HSE06 on r2SCAN geometries predicts that ZnTe (space group F-43m) doped with N to 1.1×10²¹ cm⁻³ (6.25% substitution of Te) (periodic doping, neutral charge state, lattice vectors held at pristine r2SCAN+rVV10 values, SOC off) (remark: this method missed its lab check) has an absorption-edge blueshift of the pristine host in the rigid-band approximation (RBA) at equivalent hole doping of 0.465 eV, a rigid-band optical mass of the undoped host at the same hole density of 0.533 mₑ and a bare plasma energy for the same number of holes in the rigid bands of the undoped host of 1.70 eV.